We ran transition-state theory on ωB97M-V//r2SCAN+rVV10 on the reaction N-H* + Ru(dmpd)2 → N-Ru(dmpd)* + Hdmpd (Ru(dmpd)2 = bis(2,4-dimethylpentadienyl)ruthenium) at a full inhibitor layer of acetic acid (bound by AcOH + NH2* → C2H3O2* + NH3; 4.3 per nm²), less one molecule per cell, on non-crystalline Si$_{3}$N$_{4}$ with 4.3 surface NH$_{2}$ and 4.3 surface NH per square nanometer (1.16 nm² supercell, gas pressure 10 Pa) (remark: not checked against measurements; a spectator ligand has slipped on or left its metal; its edge-sharing tetrahedra may be unusually reactive; one patch of a glass that a learned potential made; the slab has a lower form; with estimated vibrations) and found that its Arrhenius activation energy of the reaction from the adsorbed state (250 °C) is 3.26 eV, its log10 of the rate constant of the reaction from the adsorbed state in s⁻¹ (250 °C) is -18.5, its log10 of the reverse rate constant in s⁻¹ (250 °C) is 2.5 and its log10 of the reaction probability per collision (250 °C) is -28.3.
When the reaction [C4H10O3P]H* + MoCl5 → [C4H10O3P]MoCl4* + HCl at a full inhibitor layer of butylphosphonic acid (bound by BuPO3H2 → PC4H10O3* + ½ H2; 5.7 per nm²) on clean Ru(0001) surface (1.57 nm² supercell, gas pressure 10 Pa) is calculated with transition-state theory on rev-vdW-DF2//r2SCAN+rVV10 (remark: not checked against measurements; each molecule is taken to wait as the bound ion; from a constrained structure, not a true saddle; the adsorbed precursor is ionized, so this holds only at about one per cell; the reference layer relaxed to a lower form; with estimated vibrations), the Arrhenius activation energy of the reaction from the adsorbed state (400 °C) is 4.35 eV and the log10 of the rate constant of the reaction from the adsorbed state in s⁻¹ (400 °C) is -21.2.
When the reaction aniline → NHPh* + H* (by N-H scission, opening one of the surface's Si-Ge bonds) on Si0.5Ge0.5(100), with OH on each dimer's Si and H on its Ge, on alternate sides of the row (1.22 nm² supercell, gas pressure 10 Pa) is calculated with transition-state theory on ωB97M-V//r2SCAN+rVV10 (remark: r2SCAN+rVV10 missed its lab check on sticking probabilities; a higher saddle may lie on the way; one random arrangement of the alloy), the Arrhenius activation energy of the reaction from the adsorbed state (250 °C) is 0.90 eV, the log10 of the rate constant of the reaction from the adsorbed state in s⁻¹ (250 °C) is 3.3, the log10 of the reverse rate constant in s⁻¹ (250 °C) is 0.3 and the log10 of the forward rate per site in s⁻¹, ignoring the reverse reaction (250 °C) is -3.3.
When the reaction O-H* + Hf(MeCp)2Me(OMe) → O-Hf(MeCp)2Me* + MeOH (Hf(MeCp)2Me(OMe) = methoxo(methyl)bis(methylcyclopentadienyl)hafnium) on methylated amorphous SiO2 (a model of SiOCH), with 2.8 Si-CH3 and 1.4 OH per nm² (1.45 nm² cell, gas at 10 Pa) is calculated with transition-state theory on r2SCAN+rVV10 (remark: this method missed its lab check on sticking probabilities; one patch of a glass that a learned potential made; the slab may have a lower form), the Arrhenius activation energy of the reaction from the adsorbed state (250 °C) is 0.49 eV, the log10 of the prefactor of the reaction from the adsorbed state in s⁻¹ (250 °C) is 12.1, the log10 of the rate constant of the reaction from the adsorbed state in s⁻¹ (250 °C) is 7.4, the log10 of the reverse rate constant in s⁻¹ (250 °C) is 11.7 and the log10 of the reaction probability per collision (250 °C) is -3.6.
When the reaction O-H* + Ru(EtCp)(NC4H4) → O-Ru(EtCp)* + pyrrole (Ru(EtCp)(NC4H4) = (ethylcyclopentadienyl)(pyrrolyl)ruthenium) on Cu$_{2}$O(100) with bridging OH at an areal density of 5.6/nm², standing in for copper's native oxide (1.43 nm² supercell, gas pressure 10 Pa) is calculated with transition-state theory on HSE06-D3(BJ)//r2SCAN+rVV10 (remark: r2SCAN+rVV10 missed its lab check on sticking probabilities; a higher saddle may lie on the way), the Arrhenius activation energy of the reaction from the adsorbed state (250 °C) is 1.58 eV, the log10 of the rate constant of the reaction from the adsorbed state in s⁻¹ (250 °C) is -2.6, the log10 of the reverse rate constant in s⁻¹ (250 °C) is 10.9 and the log10 of the reaction probability per collision (250 °C) is -9.2.
When the reaction [C5H7O2]* + Hf(NMe2)4 → NMe2* + [C5H7O2]Hf(NMe2)3* (Hf(NMe2)4 = tetrakis(dimethylamido)hafnium) at a full inhibitor layer of acetylacetone (enol) (bound by Hacac → C5H7O2* + ½ H2; 3.4 per nm²) on TiN(100) (clean surface) (1.78 nm² supercell, gas pressure 10 Pa) is calculated with transition-state theory on rev-vdW-DF2//r2SCAN+rVV10 (remark: not checked against measurements; from a constrained structure, not a true saddle; its electronic state is in doubt; with estimated vibrations), the Arrhenius activation energy of the reaction from the adsorbed state (250 °C) is 3.77 eV and the log10 of the rate constant of the reaction from the adsorbed state in s⁻¹ (250 °C) is -28.5.
When the reaction O-H* + WCl5 → O-WCl4* + HCl on a-HfO$_{2}$ slab with 6.7 surface OH per nm² (1.19 nm² supercell, gas pressure 10 Pa) is calculated with transition-state theory on ωB97M-V//r2SCAN+rVV10 (remark: r2SCAN+rVV10 missed its lab check on sticking probabilities; a higher saddle may lie on the way; includes a rearrangement of the surface; one patch of a glass that a learned potential made; other bonds change too; the saddle may be that of another motion; with estimated vibrations), the Arrhenius activation energy of the reaction from the adsorbed state (250 °C) is 0.89 eV and the log10 of the rate constant of the reaction from the adsorbed state in s⁻¹ (250 °C) is 3.4.
We ran transition-state theory on optB88-vdW//r2SCAN+rVV10 on the reaction TiCl4 → TiCl2* + Cl* + Cl* (in which further bonds part too) on clean Mo(110) surface (1.12 nm² supercell, gas pressure 10 Pa) (remark: r2SCAN+rVV10 missed its lab check on sticking probabilities; a higher saddle may lie on the way; an unconfirmed saddle; the adsorbed molecule has a nearly broken bond; the saddle may be that of another motion; with estimated vibrations) and found that its Arrhenius activation energy of the reaction from the adsorbed state (250 °C) is 0.01 eV, its log10 of the rate constant of the reaction from the adsorbed state in s⁻¹ (250 °C) is 12.2 and its log10 of the forward rate per site in s⁻¹, ignoring the reverse reaction (250 °C) is 4.2.